Calculated properties

crystal & system & method & remark & E$_{seg}$ at the most stable site vs. the same site type in bulk CuAl$_2$ (negative if bound) [eV] \\
\hline
θ-CuAl$_2$ symmetric tilt grain boundary (112)[1-10] with substitutional Si on Cu sites & boundary loaded with 1.21 solute atoms per nm² & RPBE & not checked against measurements; may include another fault beside the boundary; a lower structure may exist; the solute's site lies off the boundary plane & 0.23 \\